First-principles data

| compound | space group | theory | result |
|---|---|---|---|
| Pt2Y2Si3 | #63 | DFT (r2SCAN) | orbital-resolved DOS at E_F for Y 4d (eV⁻¹ per Y atom) 0.46; orbital-resolved DOS at E_F for Pt 5d (eV⁻¹ per Pt atom) 0.28; orbital-resolved DOS at E_F for Si 3p (eV⁻¹ per Si atom) 0.23 |
| Zr4O | #148 | DFT (r2SCAN) | orbital-resolved DOS at E_F for Zr 4d (eV⁻¹ per Zr atom) 0.38; orbital-resolved DOS at E_F for O 2p (eV⁻¹ per O atom) 0.013 |